Within DFT-HSE06, MgZn₇O₈ (space group F-43m) is found to have a computed VBM–CBM gap of 2.68 eV. λ-NdBO₃ was studied in DFT-r2SCAN, where its mass density equals 5.74 g/cc and its ΔE vs. competing phases equals -82 meV per atom. Within DFT-r2SCAN, Sc₇Zn₂B₁₀ (space group Cmmm) is found to have a net spin moment of 0.00 μB per atom. Ra₂Ge (space group Pnma) was studied in DFT-r2SCAN, where its volume per atom equals 43.1 Å³/atom. Tc₇Ni (space group P-6m2) was studied in DFT-r2SCAN, where its ΔE_f equals -0.02 eV/atom. Na₂IrTaO₆ (space group P2₁/c) was studied in DFT-r2SCAN, where its ΔE_f equals -2.02 eV/atom. Within HSE06+D3, ScSiTe3 (space group R-3) is found to have a volume per atom of 28.2 Å³/atom. Within r2SCAN+rVV10, Li₃Zr₂TiRh₃Sn₂Ge (space group Imm2) is found to have a ΔE_f of -0.78 eV/atom. MgGa(BO₃)(CO₃) (space group R3) was studied in r2SCAN+rVV10, where its compression modulus equals 148 GPa. Within DFT-r2SCAN, Ca₇ScAs₂ (space group R-3m) (remark: the magnetic order is undecided) is found to have a maximum local magnetic moment of 0.07 μ_B, a magnetisation μ_0M of 0.03 T and a spin polarization ratio at the Fermi energy (absolute value) of 1 %. Tb₁₁CdAuGe₈Si₃O₄₂ (space group C2/m) was studied in r2SCAN, harmonic, where its ω_max (r2SCAN) equals 784 cm^-1, its min. cell-doubling phonon freq. (r2SCAN, imaginary as negative) equals 20 cm^-1, its upper edge divided by lower edge of the lowest-frequency gap in the r2SCAN phonon spectrum (set to 1 without a gap) equals 1, its square root of the one-axis MSD of germanium atoms at 0 K calculated with the r²SCAN functional equals 0.0319 angstrom, its average vibrational frequency of Ge (r2SCAN) equals 274 cm^-1 and its germanium mean force constant ⟨F⟩ calculated with r2SCAN equals 380 N/m. The (111) surface of ThHfZr4Ge2O16 (space group P2) was studied in DFT-r2SCAN, where its E_surf equals 1.40 J m⁻².